First-principles data

[r2SCAN] antiperovskite Co3GaN: cobalt site moment = 1.05 μB, gallium site moment = -0.04 μB, nitrogen site moment = 0.15 μB
[r2SCAN] Ni8Rh2Sn (space group C2/m, No. 12): rhodium site moment = 0.72 μB
[r2SCAN+rVV10] Na3PaPu2Se6 (space group C2/m, No. 12): protactinium site moment = 1.10 μB, plutonium site moment = 5.08 μB
[r2SCAN+U] Ca4Zn3FeSi8O24 (space group P1, No. 1): iron site moment = 3.46 μB
[r2SCAN+U+rVV10] MnVI6 (space group C2/m, No. 12): manganese site moment = 4.42 μB, vanadium site moment = 2.01 μB
[r2SCAN+rVV10] C14H20CoSi2 (space group P21, No. 4): cobalt site moment = 0.82 μB
[r2SCAN] VNi5Pt6 (space group Cmmm, No. 65): vanadium site moment = -0.76 μB
[r2SCAN] AgMnTeO6 (space group P-31c, No. 163): silver site moment = -0.46 μB, manganese site moment = 2.45 μB, oxygen site moment = -0.06 μB
[r2SCAN+rVV10] LiMn2ZrSe6 (space group P-3m1, No. 164): manganese site moment = 3.67 μB
[r2SCAN+rVV10] C22H36CuN6O12 (space group P-1): copper site moment = 0.71 μB
[r2SCAN] WCr2Al (space group Fm-3m): tungsten site moment = -0.70 μB, chromium site moment = 1.87 μB, aluminum site moment = -0.03 μB
[r2SCAN] CoIrPd (space group Pmmn): cobalt site moment = 2.06 μB, palladium site moment = 0.25 μB
[r2SCAN] NbNi4Ru (space group F-43m, No. 216): niobium site moment = -0.17 μB, nickel site moment = 0.48 μB, ruthenium site moment = 0.73 μB
[r2SCAN+rVV10] Cs3Ac3PaS8 (space group R-3m): protactinium site moment = 0.92 μB
[r2SCAN+rVV10] K2CrAs2 (space group Ibam): chromium site moment = 2.63 μB, arsenic site moment = -0.23 μB
[r2SCAN+U+rVV10] Cs3Rb3VBr8 (space group R-3m, No. 166): vanadium site moment = 2.65 μB
[r2SCAN+rVV10] K3Cr3TaSe8 (space group R-3m, No. 166): chromium site moment = 3.04 μB, tantalum site moment = 0.51 μB
[r2SCAN+rVV10] Rb2LiGdI6 (space group Fm-3m): gadolinium site moment = 7.00 μB
[r2SCAN] Fe2Ni (space group P-3m1, No. 164): iron site moment = 2.92 μB, nickel site moment = 0.80 μB
[r2SCAN+U+rVV10] V(C4O4)(OH)·3H2O (space group P-1, No. 2): vanadium site moment = 1.54 μB
[r2SCAN+rVV10] KTlPuBr6 (space group P-31c, No. 163): plutonium site moment = 4.03 μB, bromine site moment = -0.04 μB
[r2SCAN] Ca4CeNp3N8 (space group R-3m, No. 166): cerium site moment = 0.28 μB, neptunium site moment = 2.60 μB
[r2SCAN+U] Rb2CaMnF6 (space group Fm-3m, No. 225): manganese site moment = 4.27 μB
[r2SCAN] LiSrEuPoO6 (space group Pc): europium site moment = 5.97 μB